Task: estimate the PBEsol result for a γ-CuTi-type AgZr(001) slab (t_film = 13.1 Å).
Answer: surface energy γ 2.49 J m-2

Task: estimate the r2SCAN result for a Ru(Ir) center in Ir₃ThB₂ in #191 (1 out of 18).
Answer: ΔE_sub 0.24 eV